Simulation summary

DFT-LDA predicts that Cd3Hg3S4Se2 (P1) (superlattice, 1/1 stacking) (remark: doubtful: it includes the strain energy of another functional's geometry) has a heat of formation of -0.5 eV atom⁻¹. mTASK predicts that Al2SeSBr2 (Pm) (remark: doubtful) has a harmonic average of the effective mass of holes over crystal directions of 1.292 mₑ. MACE-MPA-0 (machine-learned potential) predicts that SrFeCoP2 (I-4m2) has a VRH shear modulus G of 45.91 GPa, an aggregate Young's modulus Y (VRH) of 118.2 GPa, a second-order elastic constant C11 of 196.2 GPa, a second-order elastic constant C12 of 53.43 GPa, a second-order elastic constant C13 of 64.62 GPa and a second-order elastic constant C33 of 105.7 GPa. r2SCAN meta-GGA gives MoAsP (Pmc21) (superlattice, 1/1 stacking) a mean density of states in a window of roughly ±0.4 eV centred on EF of 0.201 states/eV per atom. DFT (PBEsol) predicts that Ta2NiRh (P2/m) (superlattice, 4/4 stacking) has a cell volume per atom of 15 A^3/atom. HISS gives HfV3 (P4/nmm) a cell volume per atom of 16 A^3/atom. GFN1-xTB (tight binding) predicts that niobium(IV) sulfide (NbS2) (R-3m) has a cell volume per atom of 16 A^3/atom. PBEsol+DMFT gives CrMoB3 (C2/m) (superlattice, 2/2 stacking) a largest paramagnetic-state d-shell local moment at long times of 0.703 μ_B, a max. instantaneous d moment of 2.040 μ_B and a m*/m_band of 1.507. r2SCAN meta-GGA predicts that Pd3Cd (P63/mmc) has a cell volume per atom of 16 A^3/atom. HSE06 hybrid DFT gives Gd4BiSbO4 (Pmmn) (superlattice, 2/2 stacking) a cell volume per atom of 21 A^3/atom. HSE06 hybrid DFT predicts that Ti3SnN (Cmcm) has a heat of formation of -1.1 eV atom⁻¹. PBEsol+DMFT gives Co2PtCu3 (Amm2) a largest paramagnetic-state d-shell local moment at long times of 1.257 μ_B, a max. instantaneous d moment of 1.721 μ_B and a m*/m_band of 2.880. r2SCAN meta-GGA gives Sr2FeRuO6 (Fm-3m) a largest on-site spin moment of 3.978 μ_B. r2SCAN meta-GGA gives SnPbBiSbO4Cl2 (Cm) (2 + 2 superlattice) a heat of formation of -1.4 eV atom⁻¹. r2SCAN meta-GGA gives Fe6SiGe (P-4m2) (superlattice, 2/2 stacking) a mean density of states in a window of roughly ±0.4 eV centred on EF of 0.448 states/eV per atom, a spin polarization near EF of -29.60 %, a VRH shear modulus G of 85.49 GPa, an aggregate Young's modulus Y (VRH) of 220.0 GPa, a largest on-site spin moment of 2.767 μ_B and an orbital moment of the most magnetic element of 0.062 μ_B. r2SCAN meta-GGA predicts that Nb3Ru (Cmcm) has a mean density of states in a window of roughly ±0.4 eV centred on EF of 0.597 states/eV per atom.